Relaxed structures from a DFT study of Sn on Si's site at the Frank partial of vacancy type in Si (Fd-3m)

They can include metastable forms and reference structures, such as a clean host or a free molecule. Learned potentials proposed many of the starting structures, and made any amorphous part.

The defect in the dipole's cell (Si615Sn), relaxed in r2SCAN:
616
Lattice="21.269 -20.057 -2.2998 19.0102 20.057 1.6686 0 0 15.3992" pbc="T T T"
Si 31.873 -7.066 -0.564
Si 34.043 -6.045 -0.588
Si 34.05 -3.647 -0.609
Si 29.589 -3.129 -0.602
Si 36.288 -2.787 -0.621
Si 23.003 -13.381 -0.36
Si 23.032 -11.029 -0.365
Si 29.719 -10.598 -0.448
Si 25.26 -10.155 -0.394
Si 25.291 -7.795 -0.394
Si 20.736 -7.297 -0.357
Si 27.481 -6.788 -0.432
Si 20.724 -4.991 -0.353
Si 27.508 -4.408 -0.418
Si 22.923 -4.214 -0.362
Si 18.588 -1.136 -0.367
Si 18.446 -17.275 -0.338
Si 20.719 -16.522 -0.346
Si 20.748 -14.171 -0.34
Si 16.193 -13.318 -0.303
Si 16.204 -10.957 -0.294
Si 18.485 -10.34 -0.329
Si 18.497 -8.022 -0.336
Si 14.018 -6.884 -0.293
Si 14.034 -4.55 -0.329
Si 16.339 -4.172 -0.344
Si 22.728 -1.936 -0.301
Si 11.761 -9.718 -0.195
Si 11.729 -7.33 -0.164
Si 24.83 -1.113 -0.234
Si 7.361 -6.056 -0.084
Si 24.794 1.155 -0.141
Si 7.395 -3.638 -0.042
Si 9.663 -2.888 -0.047
Si 2.826 -0.381 0.044
Si 27.062 1.416 -0.019
Si 7.316 0.438 0.131
Si 9.55 -0.35 0.242
Si 30.795 0.459 0.946
Si 32.984 -0.41 1.17
Si 30.742 -3.92 1.313
Si 32.909 -2.856 1.31
Si 13.175 -1.37 1.277
Si 39.71 -0.378 1.306
Si 37.465 0.397 1.282
Si 30.636 2.939 1.346
Si 30.732 -6.343 1.358
Si 15.452 -1.14 1.434
Si 32.904 3.668 1.361
Si 32.931 6.083 1.406
Si 26.374 -13.256 1.537
Si 26.4 -10.88 1.525
Si 28.581 -9.883 1.483
Si 28.616 -7.496 1.476
Si 24.124 -7.133 1.538
Si 26.308 -3.847 1.529
Si 15.426 1.126 1.531
Si 28.555 7.349 1.487
Si 28.524 9.737 1.518
Si 21.868 -17.286 1.577
Si 24.125 -16.488 1.569
Si 17.325 -14.122 1.614
Si 24.146 -14.125 1.561
Si 19.602 -13.421 1.589
Si 19.627 -11.082 1.591
Si 21.881 -10.313 1.565
Si 15.111 -10.097 1.639
Si 21.898 -7.98 1.563
Si 15.107 -7.752 1.626
Si 17.396 -7.243 1.592
Si 17.416 -4.945 1.582
Si 24.121 -4.804 1.553
Si 19.633 -4.226 1.576
Si 12.965 -3.658 1.595
Si 19.6 -1.92 1.568
Si 21.741 -1.148 1.63
Si 17.532 1.949 1.605
Si 26.248 4.571 1.645
Si 26.265 6.904 1.612
Si 21.802 10.357 1.65
Si 24.084 10.978 1.615
Si 24.097 13.34 1.625
Si 12.838 -10.649 1.712
Si 26.02 -1.561 1.702
Si 21.689 1.152 1.68
Si 17.356 4.228 1.679
Si 23.943 4.186 1.659
Si 12.775 4.421 1.739
Si 19.556 5.006 1.669
Si 19.548 7.312 1.676
Si 14.993 7.809 1.714
Si 21.787 8.039 1.655
Si 15.026 10.169 1.716
Si 17.254 11.044 1.686
Si 17.284 13.396 1.684
Si 19.539 14.187 1.663
Si 19.569 16.537 1.67
Si 21.842 17.292 1.662
Si 8.415 -7.001 1.824
Si 10.659 -6.373 1.787
Si 10.662 -3.954 1.836
Si 23.831 1.916 1.783
Si 12.804 6.799 1.754
Si 10.573 10.59 1.763
Si 3.981 -3.553 1.911
Si 6.251 -2.804 1.9
Si 27.57 0.19 1.942
Si 4 2.801 1.944
Si 10.694 3.146 1.933
Si 6.235 3.661 1.935
Si 6.245 6.055 1.909
Si 8.423 7.055 1.877
Si 6.2 -0.39 2.03
Si 3.964 0.407 1.98
Si 10.566 0.68 2.223
Sn 29.75 -0.712 2.979
Si 12.602 -0.121 3.144
Si 34.078 0.411 3.146
Si 34.049 -3.643 3.238
Si 36.285 -2.784 3.229
Si 36.317 -0.389 3.192
Si 31.866 -7.055 3.296
Si 34.039 -6.041 3.263
Si 29.583 -3.333 3.27
Si 34.033 2.827 3.275
Si 36.306 3.571 3.263
Si 29.626 3.964 3.339
Si 31.872 7.02 3.349
Si 29.718 -10.595 3.404
Si 27.467 -6.83 3.417
Si 27.471 -4.47 3.434
Si 16.447 -1.902 3.38
Si 29.628 6.387 3.386
Si 18.445 -17.276 3.513
Si 20.718 -16.523 3.504
Si 20.746 -14.174 3.51
Si 23.001 -13.386 3.49
Si 16.196 -13.316 3.549
Si 23.027 -11.035 3.485
Si 18.486 -10.339 3.522
Si 25.255 -10.169 3.456
Si 18.499 -8.021 3.514
Si 25.279 -7.814 3.456
Si 20.737 -7.296 3.494
Si 20.727 -4.99 3.498
Si 14.034 -4.55 3.521
Si 16.339 -4.172 3.506
Si 22.926 -4.214 3.489
Si 18.588 -1.136 3.484
Si 18.536 1.163 3.534
Si 14.218 1.582 3.451
Si 25.177 7.77 3.543
Si 25.174 10.115 3.532
Si 27.448 10.668 3.461
Si 16.205 -10.956 3.556
Si 14.018 -6.884 3.557
Si 22.739 -1.936 3.563
Si 24.843 -1.111 3.641
Si 20.677 1.936 3.596
Si 27.318 3.674 3.57
Si 13.973 3.868 3.639
Si 20.649 4.242 3.59
Si 16.161 4.821 3.614
Si 22.867 4.961 3.584
Si 16.16 7.148 3.631
Si 22.888 7.259 3.576
Si 18.386 7.996 3.605
Si 18.405 10.329 3.606
Si 13.884 10.889 3.647
Si 20.659 11.099 3.58
Si 13.911 13.267 3.636
Si 20.685 13.437 3.583
Si 16.139 14.139 3.612
Si 22.962 14.14 3.558
Si 16.161 16.503 3.605
Si 18.419 17.301 3.597
Si 11.761 -9.718 3.655
Si 11.729 -7.331 3.686
Si 24.814 1.156 3.739
Si 11.669 7.493 3.691
Si 11.707 9.882 3.687
Si 7.361 -6.056 3.765
Si 7.395 -3.637 3.807
Si 9.663 -2.888 3.802
Si 9.563 6.324 3.801
Si 2.826 -0.381 3.893
Si 0.58 0.394 3.869
Si 27.088 1.389 3.87
Si 7.369 2.875 3.863
Si 9.55 3.893 3.851
Si 7.315 0.439 3.98
Si 9.549 -0.349 4.09
Si 13.174 -1.37 5.127
Si 33.013 -0.415 5.082
Si 30.821 0.443 5.078
Si 37.462 0.397 5.13
Si 30.735 -6.35 5.241
Si 30.755 -3.934 5.207
Si 32.917 -2.862 5.165
Si 39.709 -0.378 5.153
Si 32.907 3.673 5.223
Si 28.581 -9.884 5.338
Si 28.616 -7.497 5.334
Si 15.451 -1.139 5.284
Si 30.638 2.947 5.25
Si 32.933 6.086 5.26
Si 28.556 7.348 5.335
Si 21.868 -17.286 5.426
Si 24.126 -16.488 5.419
Si 24.147 -14.125 5.412
Si 19.603 -13.421 5.44
Si 26.374 -13.256 5.388
Si 19.627 -11.082 5.442
Si 26.4 -10.881 5.377
Si 21.88 -10.314 5.416
Si 21.897 -7.982 5.414
Si 17.397 -7.243 5.442
Si 24.123 -7.137 5.39
Si 17.416 -4.946 5.432
Si 24.117 -4.809 5.406
Si 19.633 -4.227 5.427
Si 26.306 -3.862 5.386
Si 12.965 -3.658 5.444
Si 19.597 -1.921 5.42
Si 15.425 1.126 5.38
Si 28.524 9.736 5.367
Si 17.327 -14.121 5.466
Si 15.112 -10.096 5.489
Si 15.107 -7.752 5.476
Si 21.737 -1.148 5.483
Si 21.683 1.152 5.533
Si 17.532 1.95 5.455
Si 17.356 4.229 5.528
Si 23.944 4.188 5.511
Si 26.25 4.566 5.494
Si 19.556 5.006 5.518
Si 26.266 6.9 5.462
Si 19.548 7.313 5.525
Si 21.787 8.039 5.504
Si 21.802 10.357 5.499
Si 17.253 11.044 5.536
Si 24.083 10.978 5.465
Si 24.097 13.34 5.474
Si 17.283 13.396 5.533
Si 19.539 14.187 5.512
Si 19.568 16.538 5.519
Si 21.841 17.292 5.511
Si 12.839 -10.646 5.563
Si 10.659 -6.372 5.636
Si 26.071 -1.571 5.558
Si 23.821 1.92 5.641
Si 12.774 4.422 5.588
Si 12.804 6.799 5.604
Si 14.993 7.809 5.564
Si 15.025 10.169 5.565
Si 10.57 10.598 5.619
Si 8.415 -7.001 5.673
Si 10.662 -3.954 5.685
Si 6.251 -2.803 5.749
Si 8.423 7.057 5.728
Si 3.98 -3.553 5.76
Si 3.964 0.407 5.83
Si 4 2.801 5.794
Si 10.694 3.146 5.782
Si 6.234 3.661 5.785
Si 6.245 6.056 5.76
Si 6.2 -0.39 5.879
Si 27.687 0.137 5.858
Si 10.565 0.68 6.071
Si 29.713 -0.656 6.833
Si 12.6 -0.121 6.993
Si 34.125 0.408 7.018
Si 34.044 -6.048 7.116
Si 34.054 -3.65 7.092
Si 29.595 -3.138 7.097
Si 36.29 -2.788 7.082
Si 36.349 -0.394 7.058
Si 34.045 2.823 7.129
Si 36.312 3.572 7.115
Si 31.875 -7.071 7.16
Si 16.445 -1.902 7.23
Si 29.623 3.99 7.203
Si 29.626 6.403 7.242
Si 31.872 7.024 7.201
Si 23.004 -13.381 7.34
Si 23.032 -11.029 7.336
Si 29.719 -10.598 7.257
Si 25.261 -10.157 7.307
Si 25.291 -7.797 7.307
Si 20.736 -7.298 7.344
Si 27.482 -6.792 7.269
Si 20.725 -4.991 7.349
Si 27.511 -4.413 7.284
Si 22.924 -4.214 7.34
Si 18.585 -1.136 7.335
Si 14.215 1.583 7.299
Si 27.447 10.668 7.31
Si 18.451 -17.275 7.364
Si 20.722 -16.521 7.355
Si 20.749 -14.171 7.36
Si 16.19 -13.322 7.399
Si 16.202 -10.96 7.406
Si 18.483 -10.341 7.372
Si 18.497 -8.023 7.364
Si 14.018 -6.883 7.407
Si 14.034 -4.55 7.371
Si 16.339 -4.172 7.356
Si 22.75 -1.934 7.407
Si 18.532 1.164 7.385
Si 20.672 1.937 7.447
Si 27.319 3.675 7.421
Si 20.648 4.243 7.44
Si 22.866 4.963 7.434
Si 22.887 7.261 7.426
Si 25.177 7.77 7.391
Si 25.174 10.115 7.381
Si 20.658 11.099 7.429
Si 20.685 13.438 7.432
Si 22.962 14.141 7.407
Si 18.419 17.301 7.446
Si 11.761 -9.717 7.505
Si 11.729 -7.329 7.536
Si 24.86 -1.115 7.478
Si 13.972 3.869 7.488
Si 16.16 4.822 7.463
Si 16.159 7.149 7.48
Si 11.669 7.493 7.542
Si 18.385 7.997 7.454
Si 11.707 9.882 7.538
Si 18.404 10.329 7.455
Si 13.884 10.889 7.496
Si 13.911 13.267 7.485
Si 16.139 14.139 7.461
Si 16.16 16.503 7.454
Si 7.361 -6.055 7.614
Si 24.829 1.151 7.577
Si 7.394 -3.637 7.656
Si 9.663 -2.888 7.652
Si 2.826 -0.381 7.742
Si 0.579 0.393 7.718
Si 27.108 1.384 7.726
Si 7.369 2.875 7.713
Si 9.55 3.893 7.701
Si 9.563 6.324 7.652
Si 7.316 0.439 7.829
Si 9.549 -0.349 7.94
Si 30.733 0.364 8.798
Si 32.974 -0.423 8.897
Si 30.738 -3.885 9.028
Si 32.918 -2.862 9.012
Si 13.171 -1.369 8.976
Si 39.722 -0.379 9.009
Si 37.48 0.397 8.989
Si 30.725 -6.319 9.074
Si 15.448 -1.139 9.132
Si 30.623 2.908 9.076
Si 32.894 3.655 9.069
Si 32.925 6.075 9.108
Si 26.375 -13.253 9.238
Si 26.402 -10.876 9.226
Si 28.582 -9.877 9.186
Si 28.618 -7.486 9.181
Si 24.125 -7.134 9.239
Si 26.311 -3.856 9.231
Si 15.421 1.126 9.229
Si 28.553 7.355 9.188
Si 28.523 9.741 9.218
Si 21.872 -17.286 9.277
Si 24.128 -16.487 9.269
Si 17.325 -14.124 9.315
Si 24.148 -14.124 9.262
Si 19.602 -13.421 9.29
Si 19.627 -11.083 9.291
Si 21.881 -10.313 9.265
Si 15.11 -10.097 9.339
Si 21.898 -7.981 9.264
Si 15.107 -7.753 9.326
Si 17.396 -7.243 9.292
Si 17.415 -4.946 9.281
Si 24.122 -4.807 9.254
Si 19.632 -4.226 9.276
Si 12.964 -3.658 9.294
Si 19.602 -1.921 9.266
Si 21.744 -1.148 9.326
Si 17.526 1.951 9.303
Si 26.248 4.568 9.342
Si 26.265 6.902 9.311
Si 21.801 10.359 9.348
Si 24.083 10.979 9.313
Si 24.097 13.341 9.323
Si 12.837 -10.648 9.412
Si 26.066 -1.569 9.409
Si 21.69 1.152 9.377
Si 17.354 4.23 9.377
Si 23.943 4.187 9.358
Si 12.774 4.422 9.439
Si 19.554 5.008 9.367
Si 19.547 7.314 9.374
Si 14.993 7.809 9.414
Si 21.785 8.041 9.353
Si 15.026 10.169 9.415
Si 17.254 11.044 9.385
Si 17.284 13.396 9.382
Si 19.539 14.187 9.362
Si 19.568 16.538 9.369
Si 21.842 17.292 9.361
Si 8.414 -6.998 9.523
Si 10.658 -6.372 9.486
Si 10.661 -3.953 9.535
Si 23.832 1.916 9.479
Si 12.804 6.799 9.454
Si 10.574 10.587 9.476
Si 3.981 -3.553 9.61
Si 6.251 -2.804 9.599
Si 4.001 2.801 9.644
Si 10.694 3.146 9.633
Si 6.235 3.661 9.635
Si 6.245 6.055 9.611
Si 8.423 7.055 9.579
Si 6.201 -0.39 9.728
Si 27.682 0.137 9.71
Si 3.966 0.407 9.678
Si 10.565 0.68 9.922
Si 29.713 -0.667 10.651
Si 12.601 -0.121 10.845
Si 34.092 0.404 10.846
Si 34.053 -3.649 10.94
Si 29.591 -3.135 10.945
Si 36.288 -2.787 10.93
Si 36.33 -0.393 10.894
Si 31.865 -7.049 10.998
Si 34.042 -6.045 10.963
Si 34.038 2.819 10.975
Si 36.309 3.569 10.963
Si 29.622 3.975 11.036
Si 31.87 7.02 11.049
Si 29.719 -10.593 11.105
Si 27.483 -6.789 11.118
Si 27.51 -4.41 11.132
Si 16.444 -1.902 11.077
Si 29.625 6.394 11.085
Si 18.45 -17.276 11.211
Si 20.722 -16.521 11.203
Si 20.749 -14.171 11.209
Si 23.004 -13.381 11.189
Si 16.189 -13.322 11.247
Si 23.033 -11.029 11.185
Si 18.483 -10.341 11.221
Si 25.261 -10.155 11.156
Si 18.497 -8.023 11.213
Si 25.292 -7.795 11.156
Si 20.736 -7.297 11.193
Si 20.726 -4.991 11.197
Si 14.033 -4.55 11.22
Si 16.338 -4.172 11.205
Si 22.926 -4.214 11.188
Si 18.584 -1.136 11.178
Si 18.53 1.164 11.23
Si 14.216 1.582 11.151
Si 25.174 7.774 11.239
Si 25.173 10.118 11.23
Si 27.446 10.672 11.16
Si 16.202 -10.96 11.255
Si 14.018 -6.884 11.256
Si 22.747 -1.934 11.256
Si 24.855 -1.113 11.328
Si 20.669 1.938 11.287
Si 27.317 3.676 11.268
Si 13.973 3.867 11.338
Si 20.647 4.244 11.287
Si 16.161 4.821 11.313
Si 22.864 4.964 11.28
Si 16.16 7.148 11.33
Si 22.886 7.261 11.274
Si 18.386 7.996 11.305
Si 18.405 10.329 11.305
Si 13.886 10.887 11.347
Si 20.659 11.099 11.279
Si 13.915 13.264 11.337
Si 20.686 13.438 11.282
Si 16.142 14.137 11.312
Si 22.963 14.14 11.257
Si 16.164 16.5 11.306
Si 18.421 17.3 11.298
Si 11.761 -9.717 11.354
Si 11.729 -7.33 11.386
Si 24.825 1.153 11.424
Si 11.671 7.489 11.395
Si 11.71 9.877 11.393
Si 7.361 -6.055 11.466
Si 7.394 -3.637 11.507
Si 9.663 -2.888 11.502
Si 9.564 6.323 11.503
Si 2.833 -0.382 11.593
Si 0.591 0.394 11.57
Si 27.104 1.386 11.573
Si 7.369 2.875 11.564
Si 9.55 3.892 11.552
Si 7.315 0.438 11.68
Si 9.549 -0.349 11.79
Si 30.739 0.365 12.612
Si 32.977 -0.423 12.744
Si 13.174 -1.37 12.827
Si 37.477 0.397 12.825
Si 30.724 -6.315 12.924
Si 30.736 -3.879 12.879
Si 32.918 -2.861 12.861
Si 39.72 -0.379 12.851
Si 30.622 2.907 12.915
Si 32.893 3.655 12.915
Si 28.581 -9.875 13.035
Si 28.617 -7.484 13.031
Si 15.452 -1.139 12.983
Si 32.925 6.074 12.956
Si 28.552 7.356 13.032
Si 21.869 -17.286 13.126
Si 24.126 -16.487 13.119
Si 24.147 -14.124 13.111
Si 19.602 -13.421 13.138
Si 26.375 -13.253 13.087
Si 19.627 -11.082 13.14
Si 26.401 -10.876 13.075
Si 21.881 -10.313 13.114
Si 21.898 -7.98 13.113
Si 17.396 -7.243 13.141
Si 24.125 -7.133 13.088
Si 17.415 -4.946 13.131
Si 24.12 -4.806 13.103
Si 19.632 -4.227 13.125
Si 26.309 -3.854 13.08
Si 12.965 -3.658 13.144
Si 19.593 -1.921 13.112
Si 15.425 1.126 13.08
Si 28.522 9.742 13.065
Si 17.326 -14.122 13.163
Si 15.111 -10.096 13.188
Si 15.107 -7.752 13.175
Si 21.731 -1.148 13.17
Si 21.675 1.152 13.22
Si 17.532 1.949 13.154
Si 17.356 4.228 13.228
Si 23.939 4.19 13.205
Si 26.244 4.577 13.186
Si 19.556 5.006 13.218
Si 26.263 6.909 13.157
Si 19.548 7.313 13.225
Si 21.786 8.039 13.204
Si 21.802 10.358 13.199
Si 17.255 11.043 13.236
Si 24.083 10.978 13.164
Si 24.097 13.34 13.174
Si 17.286 13.395 13.233
Si 19.541 14.186 13.212
Si 19.57 16.536 13.219
Si 21.843 17.291 13.211
Si 12.838 -10.647 13.26
Si 10.658 -6.372 13.336
Si 26.06 -1.568 13.259
Si 23.812 1.921 13.316
Si 12.776 4.418 13.289
Si 12.807 6.794 13.304
Si 14.994 7.808 13.264
Si 15.028 10.168 13.266
Si 10.57 10.601 13.32
Si 8.415 -7.001 13.374
Si 10.662 -3.954 13.385
Si 6.251 -2.804 13.45
Si 8.423 7.058 13.428
Si 3.981 -3.553 13.461
Si 3.966 0.408 13.531
Si 4.001 2.801 13.495
Si 10.694 3.144 13.483
Si 6.235 3.662 13.485
Si 6.245 6.057 13.46
Si 6.201 -0.39 13.58
Si 27.674 0.14 13.551
Si 10.566 0.679 13.772
Si 29.716 -0.651 14.469
Si 36.345 -0.393 14.735
Si 12.602 -0.121 14.694
Si 34.117 0.406 14.684
Si 34.043 2.82 14.82
Si 36.311 3.57 14.81
Si 16.447 -1.902 14.929
Si 29.619 3.989 14.873
Si 29.623 6.402 14.93
Si 31.87 7.022 14.897
Si 14.219 1.581 15.001
Si 27.447 10.668 15.011
Si 18.536 1.164 15.084
Si 20.677 1.936 15.144
Si 27.313 3.698 15.111
Si 20.649 4.242 15.139
Si 22.866 4.961 15.133
Si 22.887 7.259 15.126
Si 25.176 7.771 15.091
Si 25.174 10.115 15.081
Si 20.659 11.098 15.13
Si 20.686 13.437 15.133
Si 22.963 14.14 15.108
Si 18.421 17.301 15.146
Si 13.974 3.866 15.189
Si 16.162 4.82 15.164
Si 16.16 7.148 15.181
Si 11.671 7.49 15.239
Si 18.387 7.996 15.155
Si 11.71 9.878 15.233
Si 18.406 10.328 15.156
Si 13.886 10.888 15.196
Si 13.914 13.266 15.185
Si 16.141 14.138 15.16
Si 16.163 16.501 15.154
Si 0.58 0.394 15.42
Si 7.37 2.875 15.413
Si 9.55 3.892 15.4
Si 9.564 6.322 15.35
